DFT results

According to PBEsol, perovskite SrTiO3 with 1 Ti substituting for Sr and 1 Sr vacancy per 4 formula units (most stable of the configurations tested, unstressed, P1 space group) (remark: not checked against measurements) has a lowest optical phonon frequency ω(Γ) for the 19-atom cell with no LO-TO correction of 83 1/cm and an ω_max(Γ) (optical modes, 19-atom cell, no LO-TO splitting) of 862 1/cm. According to PBEsol, a rutile (100) TiO2/ZrO2 SL (alternating 3 and 3 cation planes, zero stress, space group P2) (remark: not checked against measurements) has a lowest optical phonon frequency ω(Γ) for the 36-atom cell with no LO-TO correction of 87 1/cm and an ω_max(Γ) (optical modes, 36-atom cell, no LO-TO splitting) of 818 1/cm.